First-principles data

Task: estimate the hybrid DFT (HSE06) result for oxygen replacing nitrogen (site 5 of 5) in Hf6Zr2CN7 (Pmmm, No. 47) (1 of 14 replaced).
Answer: ΔE_sub -0.91 eV

Q: What does r2SCAN-L give for silicon replacing aluminum (site 1 of 3) in Sr-Mg-Au-Al compound Sr2MgAu3Al4 (C222, No. 21) (1 of 12 replaced) (remark: doubtful: it includes the strain energy of another functional's geometry)?
A: The ΔE_sub is 0.60 eV.

Q: What does DFT-PBEsol give for Cd substituting for Sn in Zr5Sn3 (P63/mcm) (1 in 12)?
A: The ΔE_sub is 1.64 eV.

Task: estimate the hybrid DFT (HSE06) result for germanium replacing platinum in platinum ditelluride (P-3m1, No. 164) (1 of 9 replaced).
Answer: ΔE_sub 1.59 eV